When Ir on amorphous HfSiO4 is calculated with DFT-r2SCAN (remark: a learned potential made the glass; this method failed a lab check: effective work function on HfO₂), the gate electrode EWF is 5.174 eV.
When the HfO2–crystalline WZrC2 interface is calculated with DFT-r2SCAN (remark: a learned potential made the glass; this method failed its lab check), the gate electrode EWF is 4.090 eV.
We ran DFT-r2SCAN on the Al2O3–crystalline Cu3Ru interface, with 2 interfacial O atoms per nm² (remark: a learned potential made the glass; this method failed its lab check) and found that its gate electrode EWF is 5.330 eV.
We ran DFT-r2SCAN on the ZrO2–BeSi interface (remark: a learned potential made the glass; this method failed a lab check: effective work function on HfO₂) and found that its gate electrode EWF is 3.672 eV.
When the ZrO2–crystalline HfMg interface, with 2 interfacial O atoms per nm² is calculated with DFT-r2SCAN (remark: a learned potential made the glass; this method failed its lab check), the gate electrode EWF is 3.519 eV.
We ran DFT-r2SCAN on the ZrO2–Cu3Mg interface (remark: a learned potential made the glass; this method failed a lab check: effective work function on HfO₂) and found that its gate electrode EWF is 3.588 eV.
When the Al2O3–HfMo interface is calculated with DFT-r2SCAN (remark: a learned potential made the glass; this method failed a lab check: effective work function on HfO₂), the gate electrode EWF is 3.771 eV.
We ran DFT-r2SCAN on largely disordered HfPb on amorphous HfO2 (remark: a learned potential made the glass; this method failed its lab check) and found that its gate electrode EWF is 3.624 eV.
We ran DFT-r2SCAN on the Al2O3–crystalline MoTiC2 interface, with 7 interfacial O atoms per nm² (remark: a learned potential made the glass; this method failed its lab check) and found that its gate electrode EWF is 4.787 eV.
We ran DFT-r2SCAN on the Al2O3–crystalline NbRu interface, with 4.5 interfacial O atoms per nm² (remark: a learned potential made the glass; this method failed its lab check) and found that its gate electrode EWF is 4.634 eV.
We ran DFT-r2SCAN on the Al2O3–largely disordered Zn interface, with 4.5 interfacial O atoms per nm² (remark: a learned potential made the glass; this method failed its lab check) and found that its gate electrode EWF is 4.748 eV.
When the ZrO2–crystalline W3TiN4 interface, with 2 interfacial O atoms per nm² is calculated with DFT-r2SCAN (remark: a learned potential made the glass; this method failed its lab check), the gate electrode EWF is 4.025 eV.
We ran DFT-r2SCAN on the SiO2–Pd3Zn interface (remark: a learned potential made the glass) and found that its gate electrode EWF is 4.790 eV, its work function of the separated electrode is 4.743 eV and its rigid work of separation is 0.457 J m-2.
When the HfO2–largely disordered Zr3Au interface, with 7 interfacial O atoms per nm² is calculated with DFT-r2SCAN (remark: a learned potential made the glass; this method failed its lab check), the gate electrode EWF is 3.573 eV.
We ran DFT-r2SCAN on NbNi on amorphous SiO2 (remark: a learned potential made the glass) and found that its gate electrode EWF is 4.104 eV and its work function of the separated electrode is 4.204 eV.
We ran DFT-r2SCAN on crystalline Nb on amorphous HfSiO4 with 7 O/nm² between them (remark: a learned potential made the glass; this method failed its lab check) and found that its gate electrode EWF is 4.178 eV.